Computed values

MgCl₂ layer stacked antiparallel on HfS₂ in the AbC CbA configuration, site letters run upward, cations lowercase and anions uppercase, layers constrained to equal in-plane lattice constants / optB86b-vdW (remark: not checked against measurements) / E_tot − E_tot(AbC AcB stacking) 56.79 meV per unit cell / interlayer distance between facing atomic planes 3.584 angstrom / potential step (top vacuum minus bottom vacuum) 102.6 mV
a bilayer of ZrSSe (Se-Zr-S from the bottom) on SnS2 with its upper layer shifted 5/6 of the cell's long diagonal from AbC CbA stacking, sites lettered from the bottom, anions in capitals, strained to a common lattice, AbC AcB is at 1/3 / r2SCAN+rVV10 (remark: not checked against measurements) / E_tot − E_tot(AbC AcB stacking) 39.25 meV per unit cell / interlayer distance between facing atomic planes 3.457 angstrom / potential step (top vacuum minus bottom vacuum) -24.0 mV
MgCl₂ layer stacked antiparallel on PtS₂ in the AbC CbA configuration, site letters run upward, cations lowercase and anions uppercase, layers constrained to equal in-plane lattice constants / optB86b-vdW (remark: not checked against measurements) / E_tot − E_tot(AbC AcB stacking) 59.00 meV per unit cell / interlayer distance between facing atomic planes 3.639 angstrom / potential step (top vacuum minus bottom vacuum) 89.2 mV
antiparallel bilayer of CdI2-type ZnBr2 on HfSe2 in AbC CbA stacking, site letters run upward, cations lowercase and anions uppercase, layers constrained to equal in-plane lattice constants / HSE06-D3(BJ) on r2SCAN+rVV10 geometries (remark: not checked against measurements; sensitive to the layer spacing, which this method didn't relax) / E_tot − E_tot(AbC AcB stacking) 92.87 meV per unit cell
an antiparallel bilayer of MgBr2 on HfSe2 midway between AbC AcB and AbC BaC stacking, sites lettered from the bottom, anions in capitals, strained to a common lattice / optB86b-vdW (remark: not checked against measurements; sensitive to the choice of valence shells) / E_tot − E_tot(AbC AcB stacking) 15.69 meV per unit cell / interlayer distance between facing atomic planes 3.316 angstrom